{"formula": "amorphous 4:1:1 indium-gallium-zinc oxide", "case": "In atom (bonded to 6 O; 2.35 Å from the defect) at interstitial H (charge +1; as a hydroxyl; nearest metals In at 2.4 Å, In at 2.6 Å, In at 2.7 Å, Ga at 2.8 Å and Ga at 2.8 Å)", "xc": "HSE06 on r2SCAN geometries", "remark": "such values missed their lab check, which had only other elements; a learned potential made the glass; includes a lasting rearrangement of the glass", "¹¹⁵In nuclear quadrupole coupling constant (C_Q) [MHz]": -216}
{"formula": "adsorbate-free Co (0001) facet", "case": "C atom (bonded to H, 2 C and Mo, and to Co of the surface) of intact adsorbed Mo(C6H6)2, 1.19 nm⁻² coverage", "xc": "r2SCAN ΔSCF on r2SCAN+rVV10 geometries", "remark": "not checked against measurements; partly dissociated, with a bond stretched by over 18%", "core-level C 1s binding-energy shift (relative to C bonded to H, 2 C and Mo in gaseous Mo(C6H6)2, after adding the adsorbate-free surface's work function) [eV]": -0.82, "initial-state part of the C 1s shift (relative to C bonded to H, 2 C and Mo in gaseous Mo(C6H6)2, after adding the adsorbate-free surface's work function) [eV]": 1.58, "final-state (screening) part of the C 1s shift (relative to C bonded to H, 2 C and Mo in gaseous Mo(C6H6)2, after adding the adsorbate-free surface's work function) [eV]": -2.40}
{"formula": "the gas-phase protolysis RuOF4 + HN(CH3)2 → RuO(N(CH3)2)F3 + HF", "xc": "CCSD(T)//ωB97X-D3(BJ)", "remark": "the same calculation in ωB97M-V missed its lab check on transition metals' reaction enthalpies", "enthalpy change of the reaction at 298 K [kJ mol⁻¹]": -130.9}
{"formula": "monoclinic hafnia", "case": "yttrium–fluorine complex (Y_Hf–F_O), minimum-energy configuration at every charge state", "xc": "DD-r2SCAN", "remark": "the supercell may bias an open shell's anisotropy; not checked against measurements", "lowest diagonal component of the elastic dipole tensor in its principal axes, for charge state -1 and a Fermi level at the valence band edge (positive if it swells the crystal) [eV]": 8.8, "elastic dipole P_mid (intermediate eigenvalue, positive for outward expansion of the crystal), charge -1, E_F = VBM [eV]": 10.6, "maximum eigenvalue of the elastic dipole tensor P_ij for q = -1 and E_F = E_VBM (positive = expansive) [eV]": 16.2}
{"formula": "CH3CH2O adsorbed on an Ir(111) slab already carrying 2.5 Me-amd per nm²", "case": "1.61 nm² cell, Me-amd: N,N'-dimethylacetamidinate", "xc": "rev-vdW-DF2", "total net Bader charge summed over the adsorbate atoms [e]": -0.48, "Δφ on adsorption [eV]": 0.02, "top harmonic vibrational frequency of the adsorbed species [cm-1]": 2976}
{"formula": "cubic (B1) Zn0.67Mg0.33O with 8.33% Na on the cation sublattice and 4.17% compensating vacancies on the O sublattice", "case": "stress-free, Zn28Mg16Na4O46 SQS supercell, one configuration", "xc": "r2SCAN", "remark": "the same calculation in HSE06 missed its lab check", "computed band gap (counting any defect levels) [eV]": 1.65}
{"formula": "reaction of adsorbed Al(C2H5)3 with adsorbed CuI to form adsorbed Al(C2H5)3I and an adsorbed copper atom on Al/Cu-terminated η2-CuAl(001), with cell axes ordered b < c < a", "xc": "rev-vdW-DF2", "remark": "this method missed its lab check; only an estimate, as no saddle converged; the top lies below the separated reactants or products", "transition-state energy relative to the separately adsorbed reactants [eV]": 0.58}
{"formula": "rock-salt magnesium oxide", "case": "vacancy–fluorine complex (V_Mg–F_O), charge +1, spin 1, about Cs symmetry, nucleus: O with 5 Mg at 2.12 to 2.23 Å, with the most spin", "xc": "HSE06", "remark": "HSE06, which gave the structure, may spread the hole too far", "p-projected spin magnetization within the atom's PAW sphere [electrons]": 0.615}
{"formula": "C on Si's site near the interface of SiO2 on 4H-SiC(11-20)", "case": "2.1 Å into the amorphous SiO2 from interface 2, at a site bonded to 4 O", "xc": "HSE06", "remark": "one site in one model; includes a wider rearrangement of the stack; involves a charge that breaks a bond of the interface's own; this method missed its lab check; includes rebonding", "ΔQ (0/-1) [amu^½ Å]": 12.1}
{"formula": "Cu substituting for Si at the symmetric Σ3 [1-10] tilt grain boundary with (111) boundary plane in fluorite NiSi2", "case": "replacing the most tightly squeezed silicon atom, one solute atom for every 0.88 nm²", "xc": "r2SCAN", "remark": "not checked against measurements", "ΔE_seg from a substitutional site in bulk NiSi2 (negative = attractive) [eV]": 1.57}
{"formula": "bare GaN(10-10) surface", "case": "ordered monolayer of the sulfonic acid C10H5F17O3S (R-SO3H → RSO3* + H*, R = 1H,1H,2H,2H-perfluorodecyl, H* on a surface anion), grafting density 2.03 molecules/nm², 1 per simulation cell", "xc": "BEEF-vdW on rev-vdW-DF2 geometries", "remark": "this kind of calculation missed its lab check; such changes were mostly too negative", "ΔWF upon coating (vacuum-level offset, band bending not included) [eV]": 0.52}
{"formula": "reactant complex of the gas-phase ligand exchange Mo(CH2CHCH2)Cp(CO)2 + Al(CH3)2Cl → MoCpCl(CO)2 + Al(CH2CHCH2)(CH3)2", "case": "singlet spin state", "xc": "ωB97X-D3(BJ)", "entropy minus the summed entropies of the isolated reactants, all at 1 bar and 298 K [J/(mol K)]": -181.5, "oxygen–aluminum interatomic distance for the additional bond joining the reactants [Å]": 2.00, "O-Al Mayer bond order (extra bond between the reactants)": 0.42, "sum of Hirshfeld atomic charges Σq over the fragment from reactant 1 [e]": 0.26}
{"formula": "initially clean Ag(111) after adsorption of 6.9 O atoms per nm²", "case": "reaction 1/2 O2(g) → O(surface), 0.86 nm² supercell", "xc": "rev-vdW-DF2//r2SCAN+rVV10", "remark": "r2SCAN+rVV10 missed its lab check; a rebuilt layer, which a real surface needn't reach", "integral reaction energy at this coverage, averaged from zero coverage [eV]": -0.50, "average reaction energy from 4.6 per nm² to this coverage [eV]": -0.51}
{"formula": "4H-silicon carbide", "case": "silver interstitial (Ag_i), 4H polytype, charge 0, spin 1/2, about Cs symmetry, nucleus: Ag with 5 C at 2.00 to 2.44 Å and 5 Si at 2.15 to 2.46 Å, part of the defect, 2.15 Å from the atom with the most spin", "xc": "HSE06", "remark": "transition-metal guests' couplings missed their lab check; this charge is never the stable one", "a_iso(¹⁰⁷Ag) [MHz]": 9.22, "b(¹⁰⁷Ag) (A∥ = a + 2b) [MHz]": -3.61}
{"formula": "vanadium nitride", "sg": "Fm-3m", "case": "under [110] uniaxial tensile stress", "xc": "RPBE", "remark": "in r2SCAN the structure is unstable, or nearly so, even before it's strained", "tensile stress (true) at 15% extension [GPa]": 29.6, "tensile stress (true) at 17.5% extension [GPa]": 34.1, "tensile stress (true) at 20% extension [GPa]": 38.0, "tensile stress (true) at 22.5% extension [GPa]": 41.0, "tensile stress (true) at 25% extension [GPa]": 43.4, "tensile stress (true) at 27.5% extension [GPa]": 45.1}
{"formula": "zirconium disilicide", "sg": "Cmcm", "case": "Na impurity, chemical potentials bounded by the elemental phases or spontaneous vacancy formation, competing compounds not considered", "xc": "r2SCAN", "remark": "not checked against measurements", "activation energy for interstitial diffusion at equilibrium under Zr-rich conditions, referenced to the most stable site [eV]": 4.43, "activation energy for interstitial diffusion at equilibrium under Si-rich conditions, referenced to the most stable site [eV]": 4.05}
{"formula": "non-crystalline Ga-Zn oxide of metal composition Ga:Zn = 2:1", "case": "O atom (bonded to 2 Ga and 1 Zn at 1.83 to 1.97 Å) (the higher in coupling of 2 such), defect-free, melt-quenched sample 4", "xc": "HSE06 on r2SCAN geometries", "remark": "such values missed their lab check; a learned potential made the glass", "¹⁷O C_Q [MHz]": 5.99}
{"formula": "(111)-oriented CaF2 surface", "case": "reaction Ca* + 2 F* + Si(CH3)3(OCH3)(g) → Ca vacancy + CaF(OCH3)(g) + SiF(CH3)3(g) at a top Ca atom (originally bonded to 7 F), 1.52 nm² supercell", "xc": "rev-vdW-DF2//r2SCAN+rVV10", "remark": "r2SCAN+rVV10 missed its lab check on which materials etch", "net reaction energy per atom removed [eV]": 6.06}
{"formula": "interstitial Ca atom in amorphous hydrogenated silicon carbonitride, a-SiCN:H, containing 21 at.% H", "case": "net charge 0, mean of per-cell minimum-energy sites", "xc": "r2SCAN", "remark": "this method missed its lab check; the glass is a bond-switching model; the guest binds to a flaw of the glass in some cells", "shortest Ca–X distance (X = any atom) [Å]": 2.32}
{"formula": "vacancy-compensated Ga-doped ZrO2 in the antipolar Pbca structure, 6.25% Ga on cation sites, 1.56% V_O on O sites", "case": "lattice-matched to the polar phase's (001) plane under -3% biaxial strain, own minimum-energy orientation, cation disorder from a single Zr30Ga2O63 SQS", "xc": "PBEsol", "remark": "not checked against measurements", "ΔE relative to the polar Pca2_1 film [meV per formula unit]": -61.6}
{"formula": "ordered AlSb0.75As0.25", "sg": "P-43m", "case": "zinc interstitial (Zn_i), ordered phase of the alloy", "xc": "DD-RSH-CAM", "Zn–Al nearest-neighbour bond length for charge +2 [Å]": 2.81, "Zn–Al nearest-neighbour bond length for charge +1 [Å]": 2.82, "Zn–Al nearest-neighbour bond length for charge 0 [Å]": 2.83}
{"formula": "adsorbate-free Rh (111) facet", "case": "Cl atom (in Cl4W; bonded to W) of the adsorbed product of the step WCl5 → WCl4* + Cl*, 1.01 nm⁻² coverage", "xc": "PBEsol ΔSCF on r2SCAN+rVV10 geometries", "remark": "not checked against measurements; the product may have lower forms", "ΔBE(Cl 2p3/2) vs. Cl bonded to H in HCl(g) (adsorbate-free surface work function Φ added) [eV]": -3.82}
{"formula": "the aqueous cleavage of the In-O bond of InCl2(H2O)-OIn(OH)2(H2O) (a cluster model of In2O3) by OH⁻", "case": "3 further explicit waters, etchant at 1 mol/L, hydrolysis", "xc": "ωB97M-V/C-PCM//B3LYP-D4", "remark": "this method missed its lab check; includes the metal's uptake of water; the metal may hold too few waters; forms with a further bridge, which can be much lower, were left out", "free energy of the pre-reaction complex with respect to the isolated reactants at 25 °C [kJ mol⁻¹]": -127.8, "ΔG(separated reactants → TS) at 25 °C for In–O rupture [kJ mol⁻¹]": -94.8, "G_rel of the product complex (25 °C, reference: infinitely separated reactants) [kJ mol⁻¹]": -98.0}
{"formula": "diamond (carbon)", "case": "carbon–germanium complex (C_i–Ge_C), charge -2, Cs symmetry, local vibrational mode: the highest of 5 found about its light atoms, mainly a stretch of C-C", "xc": "r2SCAN", "remark": "the defect has a further local mode, which wasn't calculated", "mode kinetic energy fraction on the defect C": 0.58, "proportion of the vibrational mode's kinetic energy localised on one carbon atom 1.33 Å from the defect's carbon": 0.35, "proportion of the vibrational mode's kinetic energy localised on one carbon atom 1.37 Å from the defect's carbon": 0.06, "displacement angle θ relative to ⟨100⟩ (defect C) [degrees]": 27}